First-principles data

formula & case & functional & remark & result \\
\hline
cyclo[CH(O)CHCHCHCH]* on Rh(100) & - & rev-vdW-DF2 & - & adsorbate net charge from Bader charge analysis -0.57 e; adsorbate-induced work function change, one adsorbate per 1.16 nm² -0.73 eV; largest harmonic frequency of the adsorbed species 3076 cm-1 \\
CH$_{3}$CH$_{2}$OH on CH$_{2}$CHCH$_{2}$-precovered Ru(0001) (2.9 CH$_{2}$CHCH$_{2}$/nm²) & 1.02 nm² surface supercell & rev-vdW-DF2 & - & adsorbate net charge from Bader charge analysis -0.04 e; work function shift upon adsorption -0.29 eV; largest harmonic frequency of the adsorbed species 3250 cm-1 \\
chd adsorbed on Ir(111) precovered with 3.1 acac per nm² & 1.61 nm² cell, acac: acetylacetonate, chd: 1,3-cyclohexadiene & rev-vdW-DF2 & the layer has a lower arrangement that the search missed; the search may have missed a lower arrangement of the layer & adsorbate net charge from Bader charge analysis 0.01 e; work function shift upon adsorption 0.06 eV; largest harmonic frequency of the adsorbed species 3086 cm-1 \\